crystal; symmetry; functional; remark; result
SrBi2Nb2O9; Cmc21; DD-r2SCANH with spin-orbit coupling; -; Eg^dir − Eg (DD-r2SCANH) 0.01 eV
MgHgSe2; Pmn21; r2SCAN+rVV10; without LO-TO splitting; ω_max(Γ) 299 cm⁻¹
As4CdIn2Si; I-42m; phonons at Γ and the response to a field (r2SCAN+rVV10); -; "low-frequency dielectric constant used as input to AMSET 14.7; effective polar-optical-phonon (POP) energy 26 meV"
La2MnO6Zn; R-3; r2SCAN; -; "max. atomic moment 2.50 μB; Js 0.00 T; energy gain of the FM state over the most stable alternative spin configuration -4 meV per magnetic atom"